Calculated properties

W (Im-3m), N migration by the interstitial mechanism, at the highest saddle for diffusion in three dimensions, N next to 4 W by DFT (r2SCAN) -> shortest N-W distance 1.95 Å, distance of N from the nearest ideal W site 1.77 Å, length of N's hop 1.59 Å